InB3SbAs3 (Pm)
functional: MACE-MPA-0 (machine-learned potential)
Debye temperature from elastic constants: 300.7 K

monoclinic Rh₂IrTe₃S₆ (C2/m)
functional: SCAN+rVV10
N(E) within ~0.4 eV of E_F: 0.271 states/eV per atom

tetragonal Ni₅GeAl (P4/mmm)
functional: HSE
remark: doubtful: it relaxed to a cell whose proportions differ from the given one's by over 8%
N(E) within ~0.2 eV of E_F: 0.300 states/eV per atom

trigonal Ga₂Ni₉Ge (P3̄m1)
functional: r2SCAN+rVV10
volume: 11.0 Å3/atom